First-principles data

1. SiGe in P3m1, at 3 GPa: hybrid DFT (HSE06) theoretical direct gap E_g,dir 1.239 eV
2. HfTi3O8 in Cmmm, -1.5% isotropic strain within the (100) plane: PBE+U direction-averaged hole mass m_h (harmonic mean) 2.162 mₑ